Simulation summary

According to r2SCAN+rVV10, hexagonal BaZnGeO4 (space group P6_3, no. 173) has a volumetric mass density of 5.19 g/cc, an E_hull (compound itself excluded from the hull) of 18 meV atom⁻¹ and a cohesive energy per atom of 5.06 eV/atom. At the r2SCAN, for the best-conducting or the mean polarisation level, Si12C13P (space group I-4) shows an energy ħω_pl of the lowest plasma resonance (highest-conductivity or mean polarisation) of 1.31 eV.